Q: What does PBEsol give for NiIrSi4 (space group No. 123)?
A: The formation energy is -0.5 eV per atom.

Task: estimate the TPSS result for ordered Ba0.5Sr0.5PdSiGe2 (space group No. 38) (remark: doubtful: it includes the strain energy of another functional's geometry).
Answer: formation energy -0.6 eV per atom

Q: What does MS2 give for MgPtCuPb (space group F-43m) (remark: doubtful: it includes the strain energy of another functional's geometry)?
A: The formation energy is -0.2 eV per atom.

Q: What does HSE06 give for Sc3HfAl2C2 (space group P3m1) (remark: doubtful: it includes the strain energy of another functional's geometry)?
A: The formation energy is -0.6 eV per atom.

Task: estimate the r2SCAN+D3(BJ) result for Sc2Ba2O5 (space group No. 12).
Answer: formation energy -3.4 eV per atom

Q: What does PBEsol give for Hf2GeN (space group P63/mmc)?
A: The formation energy is -1.2 eV per atom.

Task: estimate the PBEsol result for AgLaSeS (space group No. 156).
Answer: formation energy -1.3 eV per atom

Q: What does PBEsol give for NaLaSeTe (space group No. 166)?
A: The formation energy is -1.5 eV per atom.

Task: estimate the BEEF-vdW result for Au2IrAg3 (space group No. 123).
Answer: formation energy 0.2 eV per atom

Task: estimate the LDA result for Zn2Mg3Au (space group No. 38).
Answer: formation energy -0.2 eV per atom

Q: What does r2SCAN+D4 give for AlGa3NAs3 (space group No. 6)?
A: The formation energy is -0.4 eV per atom.

Task: estimate the LDA result for W3Ti3Ge2Si (space group No. 189).
Answer: formation energy -0.5 eV per atom

Q: What does r²SCAN give for AgLaY (space group Cmcm)?
A: The formation energy is -0.2 eV per atom.

Q: What does r²SCAN give for Pt4S3O (space group No. 121)?
A: The formation energy is -0.5 eV per atom.

Q: What does PET-MAD-S 1.6 (machine-learned potential) give for NaIn2BiI6 (space group R3)?
A: The formation energy is -0.8 eV per atom.

Task: estimate the r2SCAN+rVV10 result for MoVP2 (space group No. 25) (1 + 1 superlattice).
Answer: formation energy -0.8 eV per atom